aqueous oxidation of the Si-H bond of SiH-H on an edge of a ten-atom cage cut from silicon and capped with H, as on a (100) face (a cluster model of silicon) by HO2⁻, extra explicit H2O: 3, etchant: 1 mol/L, reaction type: multistep oxidation
functional: r2SCAN-D4/SMD//B3LYP-D4
remark: this method missed its lab check
free energy of the pre-reaction complex with respect to the isolated reactants at 25 °C: 28.6 kJ/mol
Gibbs free energy change at 25 °C from the separated reactants to transition state 1 (Si-O bond-forming step): 34.7 kJ/mol
relative Gibbs energy of the intermediate adduct (25 °C, separated reactants taken as zero): 10.6 kJ/mol
ΔG(25 °C) for separated reactants → TS2 (Si–H and O–O cleavage with H–O formation and H transfer): 30.7 kJ/mol
Gibbs free energy change from the separated reactants to the product complex at 25 °C: -413.6 kJ/mol